crystal	space group	method	remark	result
LaInS2	Pmma	MACE-MPA-0 (machine-learned potential)	without LO-TO splitting	ω_max(Γ) 202 cm⁻¹
Hg2CdSeTe2	Cm	DFT-HSE06	-	theoretical lowest direct bandgap 0.293 eV
monoclinic Ag₂CdGeSe₂S₂	C2	DFT (LDA)	doubtful: it includes the strain energy of another functional's geometry	enthalpy of mixing ΔH_mix from the I4̄2m end members Ag₂CdGeS₄ and Ag₂CdGeSe₄ 1.076 meV atom⁻¹
cubic NaAg₂AlF₆	Fm3̄m	MS0	-	average volume per atom 12.5 Å³/atom